First-principles data

monoclinic HfO₂ [P2₁/c], vacancy-F pair (VO–FO), on the O site with 4 Hf neighbours at a mean 2.20 Å and the O site with 3 Hf neighbours at a mean 2.08 Å, net spin 0 μB at charge -1 and 1 μB at charge -2 by HISS (remark: a lower electronic state was found; from an extrapolated curve; such values missed their lab check) => relaxation energy (charge -2, from the geometry of charge -1) 0.77 eV, Huang Rhys factor (charge -2, from the geometry of charge -1) 22
β-Si3N4 [P63/m], Si on N's site next to a vacancy of N, on the N site with 3 Si neighbours at a mean 1.73 Å and the N site with 3 Si neighbours at a mean 1.74 Å, net spin 0 μB at charge +2 and 1 μB at charge +1, in a metastable form at charge +1 by r2SCAN meta-GGA (remark: such values missed their lab check) => relaxation energy (charge +2, from the geometry of charge +1) 0.92 eV, Huang Rhys factor (charge +2, from the geometry of charge +1) 21, effective phonon energy (charge +2, along the +2/+1 configuration coordinate) 37 meV, relaxation energy (charge +1, from the geometry of charge +2) 0.93 eV, Huang Rhys factor (charge +1, from the geometry of charge +2) 20, effective phonon energy (charge +1, along the +2/+1 configuration coordinate) 38 meV